Calculated properties

Q: What does ωB97M-V/SMD//B3LYP-D4 with no outer waters give for [Cr(C2H3O2)(OH)(H2O)4]⁺(aq) (octahedral, quartet, ligand bound by 1 carboxyl O; ligand, in any protonation state: acetate)?
A: The intrinsic atomic orbital (IAO) charge of the Cr atom is 1.54 e, the net IAO charge of the acetate ligand is -0.57 e, the IAO group charge averaged over the water ligands is 0.15 e, the net IAO charge on coordinated hydroxide is -0.56 e, the net atomic charge of the most positive H from IAO population analysis is 0.444 e and the spin density condensed to the chromium atom is 2.91.